Calculated properties

Within DFT (PBEsol), monoclinic Hg₂Tl₄SeO (P2/m, no. 10) is found to have an average of the 6 shortest interatomic distances from the O site of 2.586 Å.